DFT results

Cd2Sn2SSe2Te (space group No. 25), m/n superlattice, m = 2, n = 2 by r2SCAN (remark: doubtful: the cells may differ in a second way, such as a distortion that only some of them made, so their differences needn't come from the stated change) -> mean Sn–neighbor distance (6 nearest neighbors) 3.002 Å, mean Cd–neighbor distance (6 nearest neighbors) 2.917 Å